{"formula": "MgCdSn2P4", "sg": "I-4, #82", "xc": "PET-OMAD-S (machine-learned potential)", "bulk modulus B0 [GPa]": 59}
{"formula": "Nb3CN2", "sg": "Amm2, #38", "xc": "MACE-MPA-0 (machine-learned potential)", "bulk modulus B0 [GPa]": 273}
{"formula": "A15 Nb3Bi", "xc": "DFT (r2SCAN)", "bulk modulus B0 [GPa]": 169}
{"formula": "Ra2AsI", "sg": "R-3m", "xc": "DFT (PBEsol)", "bulk modulus B0 [GPa]": 25}